KHBr2 [R-3m] by HISS → lowest optical phonon at the zone centre (negative if imaginary) -64.97 cm⁻¹
RbIrSbO$_{6}$ [P312] by MACE-MPA-0 (machine-learned potential) → lowest optical phonon at the zone centre (negative if imaginary) 53.85 cm⁻¹
ZrPt5Cu2 [I4/mmm] by HSE06 → lowest optical phonon at the zone centre (negative if imaginary) 92.87 cm⁻¹
C$_{10}$H$_{22}$MnN$_{4}$O$_{16}$P$_{4}$ [P$\bar{1}$], under an applied pressure of 2.5 GPa by rVV10 → lowest optical phonon at the zone centre (negative if imaginary) 63.95 cm⁻¹
C$_{12}$H$_{12}$CrO$_{6}$ [R3], under an applied pressure of 1 GPa by rVV10 → lowest optical phonon at the zone centre (negative if imaginary) 81.22 cm⁻¹
CdHg$_{4}$Se$_{2}$Te$_{3}$ [C2/m] by PET-MAD-S 1.6 (machine-learned potential) → lowest optical phonon at the zone centre (negative if imaginary) -36.34 cm⁻¹
TiNi$_{5}$ [Cmmm] by SevenNet-l3i5 (machine-learned potential) → lowest optical phonon at the zone centre (negative if imaginary) 157.2 cm⁻¹
Mn$_{2}$Co$_{3}$Sn [Cmmm] by PET-OMat-S (machine-learned potential) → lowest optical phonon at the zone centre (negative if imaginary) 106.6 cm⁻¹
Pb3CdSnTe5 [R3m] by PET-OMAD-S (machine-learned potential) → lowest optical phonon at the zone centre (negative if imaginary) 32.21 cm⁻¹
Cd2Hg5S7 [R3m] by Stillinger-Weber (force field) → lowest optical phonon at the zone centre (negative if imaginary) 26.35 cm⁻¹
RePd$_{12}$ [Im$\bar{3}$] by PET-OMat-S (machine-learned potential) → lowest optical phonon at the zone centre (negative if imaginary) 79.97 cm⁻¹
In$_{3}$BP$_{4}$ [R3m] by PET-MAD-S 1.6 (machine-learned potential) → lowest optical phonon at the zone centre (negative if imaginary) 43.98 cm⁻¹